Relaxed structures from a DFT study of W substituting for Al at the coincidence interface of Al3Sc(111) with N-terminated wurtzite AlN(000-1)

They can include metastable forms and reference structures, such as a clean host or a free molecule. Learned potentials proposed many of the starting structures, and made any amorphous part.

A periodic cell (Al132N52Sc27W), relaxed in r2SCAN with the first 42 atoms held:
212
Lattice="11.5584 0 0 -5.7792 10.0099 0 0.4357 -1.8215 26.6868" pbc="T T T"
Al 9.463 2.091 21.524
N 1.896 -0.734 21.646
N 5.02 0.044 21.645
N 8.093 0.797 21.587
N -0.288 1.554 21.588
N 5.932 3.157 21.632
N -2.54 3.924 21.591
N 0.586 4.606 21.641
N 3.678 5.422 21.628
N -1.651 6.96 21.646
N 4.521 8.515 21.634
N 2.839 2.342 21.706
N 6.767 6.238 21.708
N 1.432 7.695 21.701
Al 0.093 -0.245 22.242
Al 3.24 0.523 22.241
Al 6.345 1.363 22.238
Al 4.173 3.673 22.249
Al -1.172 5.153 22.244
Al 1.919 5.875 22.246
Al 4.947 6.727 22.242
Al -3.413 7.491 22.241
Al -0.34 8.261 22.237
Al 8.54 -0.987 22.253
Al 1.031 2.829 22.266
Al 7.252 4.425 22.26
Al 2.216 -0.417 24.783
Al 5.123 -0.433 24.786
Al 5.075 4.538 24.823
Al 2.209 4.629 24.821
Al -2.12 7.066 24.789
Al 3.72 7.064 24.816
Al 8.05 -0.421 24.884
Al 10.939 -0.405 24.853
Al 6.552 2.018 24.858
Al 0.74 2.106 24.886
Sc 3.612 2.074 24.883
Al 7.989 4.525 24.888
Al -0.712 4.599 24.859
Sc 6.587 7.032 24.88
Sc 0.801 7.121 24.885
Sc 9.444 2.069 24.973
Al 3.256 2.221 0.526
Al 4.697 4.715 0.518
Al 1.79 4.755 0.537
Al 0.348 7.237 0.519
Al 6.127 7.207 0.538
Al -3.97 9.74 0.526
Al -1.093 9.73 0.529
Al 1.835 9.732 0.535
Al 4.708 9.742 0.518
Sc 6.151 2.191 0.577
Al 9.052 2.216 0.576
Sc 0.386 2.25 0.576
Al 7.567 4.714 0.58
Al -1.089 4.75 0.579
Sc -2.56 7.24 0.582
Sc 3.252 7.233 0.576
Sc 9.055 0.549 2.914
Al 0.379 0.566 2.915
Sc 3.267 0.559 2.875
Al 6.166 0.553 2.92
Al -1.065 3.068 2.944
Al 1.82 3.07 2.908
Al 4.72 3.056 2.911
Al 7.606 3.054 2.945
Sc 0.382 5.577 2.92
Al 3.264 5.572 2.919
Sc 6.144 5.561 2.921
Al -3.962 8.058 2.917
Al -1.073 8.063 2.925
Al 1.827 8.068 2.925
Al 4.711 8.062 2.921
Al -2.517 5.568 2.953
Al 1.824 1.406 5.227
Al 4.751 1.398 5.23
Al -2.495 8.876 5.235
Al 7.637 1.383 5.304
Al 10.499 1.394 5.301
Al 0.391 3.916 5.298
Sc 3.288 3.918 5.252
Al 6.183 3.907 5.309
Sc 9.068 3.9 5.338
Al -1.041 6.392 5.325
Al 1.842 6.403 5.329
Al 4.735 6.399 5.327
Al 7.613 6.393 5.308
Sc 0.408 8.883 5.291
Al 3.286 8.899 5.317
Sc 6.164 8.895 5.27
Al 1.805 -0.285 7.515
Al 4.749 -0.302 7.518
Al 3.331 2.296 7.48
Al 7.614 -0.311 7.691
Al 10.504 -0.249 7.653
Sc 6.221 2.188 7.68
Al 9.075 2.226 7.704
Sc 0.416 2.272 7.67
Al 1.891 4.736 7.674
Al 4.776 4.731 7.68
Al -1.044 4.756 7.744
Al 7.638 4.759 7.72
Al 0.417 7.207 7.742
Sc 3.313 7.236 7.739
Sc -2.486 7.261 7.719
Al 6.196 7.265 7.694
W 3.272 0.627 9.367
Al 0.58 0.66 9.942
Al 4.824 2.815 10.004
Al 2.125 2.938 10.024
Al 5.836 0.233 10.065
Sc 8.967 0.56 10.073
Al 7.64 3.097 10.112
Sc 0.509 5.356 10.119
Al 3.397 5.497 10.063
Al -2.423 5.652 10.142
Sc 6.252 5.682 10.127
Al 1.755 7.998 10.147
Al 4.801 8.192 10.053
Al -1.038 2.997 10.193
Al -3.649 8.398 10.2
Sc -0.548 8.042 11.958
Sc 3.199 0.717 12.079
Al 6.367 1.6 12.343
Sc 3.827 3.854 12.342
Sc 0.111 -0.534 12.361
Al 9.244 2.228 12.443
Al 0.852 2.733 12.373
Al -1.289 4.967 12.45
Al 1.937 6.202 12.396
Al 4.766 6.678 12.428
Al -3.415 7.152 12.439
Al 3.009 8.905 12.423
Al 7.443 4.428 12.466
N -0.364 8.241 14.175
N 3.21 0.54 14.261
N 6.343 1.342 14.281
N 0.947 2.862 14.321
N 1.866 5.959 14.333
N -3.492 7.435 14.348
N 0.1 -0.237 14.414
N 9.428 2.07 14.367
N 4.075 3.653 14.39
N 7.207 4.4 14.393
N -1.218 5.149 14.374
N 4.978 6.699 14.381
N 2.747 9.028 14.355
Al 4.99 0.022 14.761
Al 2.751 2.321 14.827
Al -1.669 6.968 14.812
Al 1.387 7.758 14.82
Al 1.912 -0.747 14.851
Al 8.095 0.802 14.871
Al -0.361 1.563 14.887
Al 5.859 3.126 14.862
Al -2.566 3.873 14.887
Al 0.555 4.662 14.857
Al 3.634 5.451 14.906
Al 6.738 6.183 14.895
Al 4.522 8.489 14.89
N 4.999 0.03 16.701
N 2.765 2.329 16.738
N -1.668 6.973 16.734
N 1.412 7.736 16.736
N 1.901 -0.747 16.757
N 8.104 0.811 16.8
N -0.35 1.58 16.81
N 5.877 3.113 16.765
N -2.559 3.875 16.814
N 0.564 4.651 16.763
N 3.646 5.433 16.798
N 6.762 6.199 16.788
N 4.532 8.495 16.787
Al 8.53 -1.013 17.289
Al 0.114 -0.245 17.27
Al 3.226 0.543 17.277
Al 6.304 1.318 17.278
Al 9.438 2.086 17.345
Al 1.016 2.861 17.293
Al 4.093 3.621 17.283
Al 7.201 4.407 17.295
Al -1.209 5.183 17.275
Al 1.87 5.95 17.305
Al 4.99 6.707 17.321
Al -3.444 7.47 17.296
Al -0.347 8.256 17.286
N 8.528 -1.025 19.192
N 0.124 -0.254 19.177
N 3.227 0.548 19.194
N 6.303 1.324 19.179
N 1.046 2.855 19.193
N 4.115 3.626 19.194
N 7.207 4.432 19.197
N -1.196 5.192 19.18
N 1.882 5.938 19.207
N 4.996 6.712 19.218
N -3.438 7.471 19.206
N -0.334 8.256 19.198
N 9.45 2.087 19.338
Al 1.902 -0.745 19.738
Al 4.992 0.036 19.744
Al 8.032 0.736 19.683
Al -0.223 1.536 19.68
Al 5.892 3.134 19.737
Al -2.574 3.993 19.682
Al 0.572 4.641 19.745
Al 3.665 5.422 19.734
Al -1.658 6.975 19.743
Al 4.54 8.502 19.738
Al 2.818 2.343 19.769
Al 6.765 6.223 19.771
Al 1.426 7.708 19.771

A periodic cell (Al132N52Sc27W), relaxed in r2SCAN with the first 42 atoms held:
212
Lattice="11.5584 0 0 -5.7792 10.0099 0 0.4357 -1.8215 26.6868" pbc="T T T"
Al 9.463 2.091 21.524
N 1.896 -0.734 21.646
N 5.02 0.044 21.645
N 8.093 0.797 21.587
N -0.288 1.554 21.588
N 5.932 3.157 21.632
N -2.54 3.924 21.591
N 0.586 4.606 21.641
N 3.678 5.422 21.628
N -1.651 6.96 21.646
N 4.521 8.515 21.634
N 2.839 2.342 21.706
N 6.767 6.238 21.708
N 1.432 7.695 21.701
Al 0.093 -0.245 22.242
Al 3.24 0.523 22.241
Al 6.345 1.363 22.238
Al 4.173 3.673 22.249
Al -1.172 5.153 22.244
Al 1.919 5.875 22.246
Al 4.947 6.727 22.242
Al -3.413 7.491 22.241
Al -0.34 8.261 22.237
Al 8.54 -0.987 22.253
Al 1.031 2.829 22.266
Al 7.252 4.425 22.26
Al 2.216 -0.417 24.783
Al 5.123 -0.433 24.786
Al 5.075 4.538 24.823
Al 2.209 4.629 24.821
Al -2.12 7.066 24.789
Al 3.72 7.064 24.816
Al 8.05 -0.421 24.884
Al 10.939 -0.405 24.853
Al 6.552 2.018 24.858
Al 0.74 2.106 24.886
Sc 3.612 2.074 24.883
Al 7.989 4.525 24.888
Al -0.712 4.599 24.859
Sc 6.587 7.032 24.88
Sc 0.801 7.121 24.885
Sc 9.444 2.069 24.973
Al 3.227 2.201 0.525
Al 1.762 4.734 0.537
Al 4.669 4.695 0.519
Al 0.32 7.217 0.518
Al 6.098 7.188 0.536
Al -4 9.723 0.529
Al -1.121 9.712 0.525
Al 1.808 9.713 0.535
Al 4.681 9.722 0.518
Sc 0.358 2.23 0.58
Sc 6.121 2.173 0.574
Al 9.024 2.198 0.576
Al -1.116 4.73 0.582
Al 7.539 4.694 0.576
Sc -2.591 7.221 0.58
Sc 3.225 7.212 0.575
Al 0.327 0.53 2.924
Sc 3.216 0.525 2.873
Al 6.114 0.52 2.908
Sc 9.005 0.512 2.918
Al 1.767 3.035 2.915
Al 4.668 3.02 2.913
Al 7.556 3.02 2.941
Al -2.57 5.528 2.947
Sc 0.331 5.542 2.921
Al 3.214 5.533 2.921
Sc 6.094 5.525 2.914
Al -4.017 8.025 2.919
Al -1.127 8.027 2.91
Al 1.781 8.03 2.918
Al 4.662 8.027 2.922
Al -1.111 3.028 2.952
Al 4.674 1.348 5.225
Al 1.742 1.354 5.233
Al -2.577 8.829 5.228
Al 7.563 1.333 5.296
Al 10.424 1.336 5.324
Sc 8.99 3.837 5.338
Al 0.317 3.853 5.306
Sc 3.209 3.856 5.266
Al 6.105 3.852 5.298
Al -1.12 6.334 5.308
Al 1.762 6.341 5.326
Al 4.651 6.347 5.316
Al 7.527 6.335 5.304
Sc 0.337 8.834 5.251
Al 3.213 8.846 5.326
Sc 6.078 8.847 5.291
Al 4.691 -0.4 7.478
Al 1.733 -0.329 7.517
Al 3.219 2.21 7.508
Al 4.681 4.669 7.649
Al 7.526 -0.377 7.673
Al 10.403 -0.333 7.74
Sc 6.13 2.132 7.663
Sc 0.342 2.154 7.715
Al 9.01 2.155 7.741
Al -1.107 4.646 7.72
Al 1.785 4.642 7.691
Al 7.537 4.666 7.703
Al 0.299 7.139 7.677
Sc -2.627 7.159 7.683
Sc 3.201 7.153 7.734
Al 6.072 7.201 7.689
W 3.277 0.487 9.365
Al 4.651 2.803 9.923
Al 5.851 0.323 10.023
Al -1.393 8.06 10.011
Sc 8.755 0.508 10.119
Al -1.08 2.899 10.146
Sc 0.385 5.385 10.124
Al 3.284 5.392 10.05
Al -2.544 5.472 10.117
Sc 6.152 5.592 10.071
Al 1.652 7.949 10.059
Al 4.639 8.121 10.143
Al -4.132 8.478 10.061
Al 1.908 2.595 10.198
Al 7.482 3.023 10.186
Sc 0.048 0.068 11.975
Sc 3.396 0.5 12.078
Sc 3.862 3.796 12.345
Al -3.195 7.33 12.327
Sc 0.019 8.394 12.34
Al 6.338 1.504 12.376
Al 7.469 4.504 12.436
Al 1.988 6.17 12.427
Al 4.792 6.586 12.412
Al 2.988 8.864 12.407
Al 9.326 2.245 12.455
Al 0.722 2.99 12.452
Al -1.284 4.964 12.465
N 0.134 -0.181 14.202
N 3.244 0.572 14.262
N 6.391 1.364 14.326
N 5.032 6.739 14.338
N -3.409 7.474 14.257
N 8.602 -0.967 14.353
N 9.447 2.098 14.381
N 0.996 2.922 14.368
N 4.117 3.659 14.389
N 7.241 4.434 14.356
N -1.197 5.192 14.393
N 1.908 5.967 14.379
N -0.282 8.278 14.387
Al 1.906 -0.711 14.762
Al 5.014 0.08 14.831
Al -0.321 1.583 14.838
Al 2.781 2.342 14.844
Al 6.8 6.231 14.842
Al 4.618 8.545 14.826
Al 8.143 0.816 14.882
Al 5.906 3.155 14.862
Al -2.54 3.902 14.887
Al 0.58 4.705 14.898
Al 3.688 5.468 14.89
Al -1.631 6.998 14.86
Al 1.495 7.757 14.899
N 1.909 -0.725 16.701
N 5.016 0.068 16.745
N 2.794 2.351 16.747
N 6.802 6.228 16.748
N 4.588 8.527 16.744
N 8.135 0.821 16.809
N -0.32 1.586 16.78
N 5.913 3.141 16.765
N -2.537 3.894 16.814
N 0.582 4.679 16.794
N 3.69 5.453 16.788
N -1.654 6.994 16.764
N 1.471 7.752 16.786
Al 8.588 -0.993 17.295
Al 0.145 -0.223 17.274
Al 3.233 0.559 17.276
Al 6.336 1.346 17.289
Al 9.469 2.101 17.332
Al 1.034 2.876 17.284
Al 4.125 3.641 17.282
Al 7.228 4.437 17.291
Al -1.193 5.203 17.292
Al 1.912 5.959 17.32
Al 5.029 6.734 17.297
Al -3.429 7.503 17.291
Al -0.313 8.278 17.284
N 8.559 -1.014 19.195
N 0.141 -0.241 19.176
N 3.232 0.554 19.193
N 6.321 1.34 19.186
N 1.056 2.862 19.189
N 4.131 3.636 19.194
N 7.221 4.451 19.193
N -1.186 5.203 19.191
N 1.905 5.942 19.217
N 5.016 6.727 19.203
N -3.429 7.49 19.202
N -0.315 8.267 19.2
N 9.467 2.098 19.333
Al 1.912 -0.734 19.745
Al 5.004 0.045 19.739
Al 8.049 0.745 19.68
Al -0.212 1.548 19.683
Al 5.907 3.146 19.738
Al -2.562 4.001 19.683
Al 0.585 4.648 19.744
Al 3.685 5.431 19.734
Al -1.645 6.988 19.741
Al 4.559 8.51 19.742
Al 2.828 2.352 19.766
Al 6.778 6.237 19.772
Al 1.445 7.717 19.767

A periodic cell (Al132N52Sc27W), relaxed in r2SCAN with the first 42 atoms held:
212
Lattice="11.5584 0 0 -5.7792 10.0099 0 0.4357 -1.8215 26.6868" pbc="T T T"
Al 9.463 2.091 21.524
N 1.896 -0.734 21.646
N 5.02 0.044 21.645
N 8.093 0.797 21.587
N -0.288 1.554 21.588
N 5.932 3.157 21.632
N -2.54 3.924 21.591
N 0.586 4.606 21.641
N 3.678 5.422 21.628
N -1.651 6.96 21.646
N 4.521 8.515 21.634
N 2.839 2.342 21.706
N 6.767 6.238 21.708
N 1.432 7.695 21.701
Al 0.093 -0.245 22.242
Al 3.24 0.523 22.241
Al 6.345 1.363 22.238
Al 4.173 3.673 22.249
Al -1.172 5.153 22.244
Al 1.919 5.875 22.246
Al 4.947 6.727 22.242
Al -3.413 7.491 22.241
Al -0.34 8.261 22.237
Al 8.54 -0.987 22.253
Al 1.031 2.829 22.266
Al 7.252 4.425 22.26
Al 2.216 -0.417 24.783
Al 5.123 -0.433 24.786
Al 5.075 4.538 24.823
Al 2.209 4.629 24.821
Al -2.12 7.066 24.789
Al 3.72 7.064 24.816
Al 8.05 -0.421 24.884
Al 10.939 -0.405 24.853
Al 6.552 2.018 24.858
Al 0.74 2.106 24.886
Sc 3.612 2.074 24.883
Al 7.989 4.525 24.888
Al -0.712 4.599 24.859
Sc 6.587 7.032 24.88
Sc 0.801 7.121 24.885
Sc 9.444 2.069 24.973
Al 3.232 2.216 0.537
Al 4.67 4.714 0.525
Al 1.77 4.75 0.541
Al 0.325 7.239 0.523
Al 6.103 7.212 0.544
Al -3.995 9.739 0.539
Al -1.12 9.732 0.536
Al 1.809 9.731 0.542
Al 4.688 9.737 0.525
Sc 0.363 2.249 0.581
Sc 6.125 2.191 0.579
Al 9.028 2.214 0.58
Al -1.113 4.749 0.58
Al 7.542 4.715 0.579
Sc -2.585 7.239 0.582
Sc 3.228 7.232 0.58
Al 6.117 0.549 2.922
Sc 9.014 0.546 2.93
Al 0.34 0.558 2.929
Sc 3.222 0.557 2.916
Al 1.78 3.064 2.92
Al 4.67 3.051 2.924
Al 7.56 3.053 2.947
Sc 0.338 5.574 2.918
Al 3.221 5.567 2.931
Sc 6.1 5.561 2.927
Al -4.011 8.066 2.924
Al -1.119 8.067 2.927
Al 1.786 8.065 2.931
Al 4.671 8.061 2.931
Al -1.106 3.063 2.951
Al -2.564 5.566 2.953
Al 1.771 1.392 5.293
Al 4.67 1.39 5.284
Al 7.561 1.379 5.298
Al 10.44 1.379 5.323
Al 0.336 3.914 5.303
Sc 3.217 3.897 5.271
Al 6.103 3.89 5.302
Sc 8.997 3.894 5.34
Al -1.109 6.398 5.306
Al 1.77 6.394 5.309
Al 4.666 6.397 5.322
Al 7.533 6.396 5.31
Al -2.565 8.893 5.295
Sc 0.336 8.897 5.277
Al 3.227 8.898 5.322
Sc 6.111 8.897 5.299
Al 4.603 -0.282 7.644
Al 3.246 2.179 7.643
Al 7.511 -0.313 7.69
Al 1.811 -0.223 7.684
Sc 6.154 2.187 7.66
Al 9.006 2.209 7.708
Sc 0.333 2.284 7.657
Al -1.115 4.737 7.706
Al 1.809 4.71 7.695
Al 4.67 4.696 7.664
Al 7.526 4.726 7.708
Sc -2.626 7.2 7.665
Al 0.295 7.228 7.682
Sc 3.202 7.211 7.694
Al 10.455 -0.31 7.774
Al 6.051 7.322 7.798
Al 0.325 0.607 9.877
Al 4.689 2.871 9.911
Al -1.369 8.134 9.919
Al 5.889 0.35 10.028
Al 2.002 2.967 10.022
Sc 8.858 0.572 10.138
Al -1.127 3.061 10.12
Al 7.525 3.052 10.14
Al -2.563 5.547 10.138
Sc 0.359 5.473 10.091
Al 3.306 5.612 10.092
Sc 6.138 5.6 10.104
Al 1.772 7.989 10.053
Al -4.223 8.28 10.059
W 4.575 8.167 10.151
Sc 3.246 0.551 11.96
Sc 0.06 -0.519 12.303
Al 6.491 1.466 12.335
Al 0.771 2.706 12.342
Sc 3.807 3.811 12.296
Al -3.144 7.379 12.316
Sc -0.055 8.327 12.289
Al 7.406 4.456 12.434
Al -1.248 4.991 12.445
Al 1.909 6.164 12.444
Al 4.753 6.589 12.362
Al 2.893 8.819 12.388
Al 9.339 2.266 12.457
N 3.243 0.546 14.152
N 6.386 1.335 14.284
N 0.982 2.849 14.293
N 5.01 6.726 14.319
N -3.417 7.458 14.251
N 0.125 -0.244 14.398
N 9.456 2.084 14.38
N 4.108 3.627 14.352
N 7.234 4.415 14.354
N -1.198 5.161 14.373
N 1.888 5.922 14.384
N -0.301 8.264 14.36
N 2.833 9.019 14.359
Al 1.939 -0.738 14.802
Al 5.009 0.061 14.797
Al 2.777 2.313 14.801
Al 5.894 3.129 14.834
Al 6.784 6.215 14.829
Al -1.631 6.97 14.843
Al 8.146 0.793 14.868
Al -0.331 1.554 14.874
Al -2.545 3.885 14.879
Al 0.574 4.643 14.866
Al 3.678 5.435 14.865
Al 1.478 7.736 14.864
Al 4.575 8.49 14.914
N 1.936 -0.742 16.722
N 5.009 0.056 16.717
N 2.787 2.322 16.715
N 5.906 3.12 16.743
N 6.794 6.215 16.739
N -1.654 6.969 16.75
N 8.129 0.805 16.799
N -0.326 1.576 16.802
N -2.543 3.88 16.807
N 0.578 4.639 16.769
N 3.687 5.427 16.771
N 1.459 7.733 16.765
N 4.568 8.49 16.798
Al 8.565 -1.012 17.304
Al 0.146 -0.244 17.264
Al 3.241 0.548 17.289
Al 6.331 1.331 17.278
Al 9.46 2.088 17.336
Al 1.036 2.854 17.291
Al 4.119 3.618 17.267
Al 7.221 4.42 17.278
Al -1.192 5.179 17.283
Al 1.904 5.936 17.295
Al 5.021 6.699 17.313
Al -3.425 7.478 17.294
Al -0.32 8.262 17.269
N 8.548 -1.022 19.2
N 0.142 -0.253 19.172
N 3.235 0.548 19.197
N 6.318 1.33 19.177
N 1.061 2.851 19.191
N 4.128 3.623 19.183
N 7.217 4.439 19.184
N -1.185 5.191 19.183
N 1.9 5.931 19.201
N 5.013 6.707 19.211
N -3.43 7.475 19.202
N -0.32 8.259 19.189
N 9.462 2.089 19.333
Al 1.912 -0.744 19.744
Al 5.006 0.036 19.742
Al 8.045 0.738 19.683
Al -0.213 1.536 19.68
Al 5.904 3.137 19.736
Al -2.565 3.994 19.681
Al 0.585 4.639 19.744
Al 3.679 5.418 19.733
Al -1.646 6.978 19.739
Al 4.556 8.5 19.737
Al 2.829 2.344 19.772
Al 6.776 6.224 19.775
Al 1.439 7.705 19.765

A periodic cell (Al132N52Sc27W), relaxed in r2SCAN with the first 42 atoms held:
212
Lattice="11.5584 0 0 -5.7792 10.0099 0 0.4357 -1.8215 26.6868" pbc="T T T"
Al 9.463 2.091 21.524
N 1.896 -0.734 21.646
N 5.02 0.044 21.645
N 8.093 0.797 21.587
N -0.288 1.554 21.588
N 5.932 3.157 21.632
N -2.54 3.924 21.591
N 0.586 4.606 21.641
N 3.678 5.422 21.628
N -1.651 6.96 21.646
N 4.521 8.515 21.634
N 2.839 2.342 21.706
N 6.767 6.238 21.708
N 1.432 7.695 21.701
Al 0.093 -0.245 22.242
Al 3.24 0.523 22.241
Al 6.345 1.363 22.238
Al 4.173 3.673 22.249
Al -1.172 5.153 22.244
Al 1.919 5.875 22.246
Al 4.947 6.727 22.242
Al -3.413 7.491 22.241
Al -0.34 8.261 22.237
Al 8.54 -0.987 22.253
Al 1.031 2.829 22.266
Al 7.252 4.425 22.26
Al 2.216 -0.417 24.783
Al 5.123 -0.433 24.786
Al 5.075 4.538 24.823
Al 2.209 4.629 24.821
Al -2.12 7.066 24.789
Al 3.72 7.064 24.816
Al 8.05 -0.421 24.884
Al 10.939 -0.405 24.853
Al 6.552 2.018 24.858
Al 0.74 2.106 24.886
Sc 3.612 2.074 24.883
Al 7.989 4.525 24.888
Al -0.712 4.599 24.859
Sc 6.587 7.032 24.88
Sc 0.801 7.121 24.885
Sc 9.444 2.069 24.973
Al 3.223 2.213 0.54
Al 1.759 4.747 0.546
Al 4.662 4.71 0.525
Al 0.315 7.235 0.527
Al 6.093 7.206 0.543
Al -4.003 9.737 0.541
Al -1.128 9.728 0.54
Al 1.798 9.726 0.546
Al 4.677 9.735 0.524
Sc 0.352 2.246 0.583
Sc 6.116 2.187 0.582
Al 9.017 2.212 0.58
Al -1.122 4.745 0.583
Al 7.535 4.708 0.579
Sc -2.595 7.236 0.582
Sc 3.217 7.227 0.583
Al 6.099 0.543 2.931
Sc 8.994 0.541 2.929
Al 0.322 0.555 2.929
Sc 3.205 0.55 2.923
Al 4.655 3.043 2.934
Al 1.763 3.059 2.929
Al -2.58 5.554 2.95
Sc 0.317 5.568 2.928
Al 3.202 5.56 2.936
Sc 6.085 5.551 2.924
Al -4.028 8.058 2.924
Al -1.132 8.062 2.932
Al 1.764 8.059 2.936
Al 4.65 8.053 2.931
Al 7.542 3.045 2.951
Al -1.124 3.056 2.952
Al 1.746 1.39 5.294
Al 4.648 1.386 5.292
Al 7.538 1.367 5.311
Al 10.415 1.376 5.321
Al 0.311 3.895 5.304
Sc 3.193 3.89 5.288
Al 6.081 3.883 5.304
Sc 8.974 3.883 5.349
Al -1.131 6.383 5.309
Al 1.749 6.389 5.318
Al 4.636 6.385 5.31
Al 7.512 6.381 5.301
Al -2.59 8.886 5.293
Sc 0.304 8.885 5.308
Al 3.195 8.883 5.318
Sc 6.08 8.887 5.287
Sc -2.634 7.192 7.606
Al 4.563 -0.289 7.691
Al 7.496 -0.318 7.709
Al 10.417 -0.265 7.681
Al 1.762 -0.245 7.681
Al 3.218 2.172 7.653
Sc 6.129 2.181 7.67
Al 8.977 2.207 7.729
Sc 0.299 2.262 7.675
Al -1.142 4.724 7.736
Al 1.771 4.701 7.706
Al 4.665 4.696 7.672
Al 7.521 4.711 7.726
Al 0.267 7.208 7.706
Sc 3.185 7.21 7.714
Al 6.076 7.258 7.688
Al 4.684 2.835 9.921
Al -1.364 8.121 9.942
Al 5.909 0.343 10.035
Al 0.381 0.662 9.961
Al 1.991 2.917 10.044
Al 3.272 5.487 10.041
Al -4.14 8.291 9.983
Sc 8.871 0.54 10.106
Al -1.166 3.047 10.125
Al -2.617 5.455 10.089
Sc 0.345 5.466 10.144
Sc 6.124 5.625 10.092
Al 1.679 7.997 10.096
Al 4.61 8.13 10.078
Al 7.514 3.045 10.213
Sc 3.224 0.428 11.98
W -2.929 7.302 12.035
Sc 0.192 -0.744 12.319
Al 6.414 1.503 12.338
Al 0.715 2.921 12.334
Sc 3.807 3.812 12.288
Sc -0.157 8.261 12.343
Al 9.319 2.228 12.435
Al 7.532 4.625 12.44
Al 1.949 6.161 12.442
Al 4.753 6.576 12.423
Al 2.968 8.881 12.438
Al -1.315 5.155 12.525
N 3.26 0.566 14.163
N -3.395 7.464 14.194
N 6.389 1.357 14.275
N 0.993 2.862 14.265
N 4.112 3.638 14.347
N 7.253 4.418 14.35
N 0.148 -0.245 14.357
N 9.464 2.072 14.355
N -1.17 5.132 14.443
N 1.907 5.946 14.387
N 5.029 6.709 14.358
N -0.265 8.283 14.408
N 2.814 9.026 14.383
Al 1.973 -0.749 14.772
Al 5.021 0.076 14.806
Al -0.316 1.548 14.846
Al 2.787 2.319 14.802
Al 5.905 3.152 14.831
Al 6.824 6.222 14.816
Al -1.627 6.97 14.801
Al 8.142 0.804 14.873
Al -2.532 3.872 14.89
Al 0.596 4.651 14.883
Al 3.689 5.435 14.89
Al 1.487 7.744 14.908
Al 4.583 8.495 14.894
N 1.944 -0.74 16.705
N 5.018 0.068 16.724
N 2.792 2.329 16.714
N 5.912 3.129 16.742
N 6.814 6.222 16.734
N -1.649 6.976 16.735
N 8.134 0.814 16.801
N -0.315 1.578 16.781
N -2.537 3.871 16.814
N 0.603 4.641 16.782
N 3.695 5.428 16.787
N 1.473 7.732 16.795
N 4.579 8.501 16.785
Al 8.578 -1.005 17.305
Al 0.159 -0.241 17.255
Al 3.245 0.551 17.283
Al 6.336 1.34 17.283
Al 9.471 2.087 17.338
Al 1.043 2.854 17.294
Al 4.127 3.62 17.274
Al 7.231 4.426 17.277
Al -1.184 5.185 17.262
Al 1.916 5.938 17.316
Al 5.038 6.707 17.301
Al -3.41 7.482 17.288
Al -0.318 8.265 17.261
N 8.556 -1.018 19.201
N 0.149 -0.25 19.166
N 3.238 0.55 19.194
N 6.323 1.334 19.181
N 1.063 2.849 19.193
N 4.132 3.623 19.187
N 7.221 4.442 19.184
N -1.18 5.194 19.174
N 1.906 5.931 19.215
N 5.02 6.712 19.205
N -3.424 7.48 19.2
N -0.317 8.262 19.188
N 9.469 2.088 19.334
Al 1.917 -0.743 19.742
Al 5.008 0.038 19.739
Al 8.049 0.74 19.683
Al -0.209 1.536 19.683
Al 5.909 3.14 19.737
Al -2.559 3.997 19.676
Al 0.586 4.64 19.742
Al 3.686 5.421 19.733
Al -1.641 6.979 19.736
Al 4.562 8.502 19.736
Al 2.832 2.344 19.772
Al 6.782 6.228 19.772
Al 1.442 7.709 19.762
